Compound & Symmetry & Theory & Magnetic moment per atom [μB/atom] \\
\hline
KSr2Ir6Si2As4 & I4/mmm & DFT (r2SCAN) & 0.00 \\
Ir6Pt2B8IBr2 & P-1 & DFT (PBEsol) & 0.00 \\
Mg8Ni7Ru2Rh7In8 & P-4m2 & DFT (r2SCAN) & 0.00 \\
CsSc5Hf2Te12 & C2/m & r²SCAN+rVV10 & 0.00 \\
BaBe2As2 & I4/mmm & DFT (r2SCAN) & 0.00 \\
PaOI3 & C2/m & r²SCAN+rVV10 & 0.00 \\
CaBe31Te32 & P-43m & DFT (r2SCAN) & 0.00 \\
Ag8Hg4Sn3MoTe8Se8 & C2 & r²SCAN+rVV10 & 0.00 \\